r²SCAN run on AlB2-type NbB2 (P6/mmm), +0.8% biaxial strain in the (10-10) plane finished: lattice parameter c = 3.349 Å, D_calc = 6.785 g/cc, average nearest-neighbor distance = 2.005 Å, shortest bond length from Nb to its first coordination sphere = 2.447 Å, maximum first-shell bond length around niobium = 2.458 Å, ε⊥ (normal to the (10-10) plane) = -0.388 %; vs measured: unstrained NbB2 (AlB2 type, P6/mmm): a = 3.086, c = 3.306 Å (X-ray diffraction); unstrained NbB2 (hexagonal, P6/mmm): density 6.97 g/cm³
r²SCAN run on LaLuCo2Si2 (Imma), +2.4% uniaxial deformation along [100] (remark: doubtful: two programs disagree under PBEsol) finished: lattice parameter c = 14.70 Å, mean transverse strain ε_trans = -0.783 %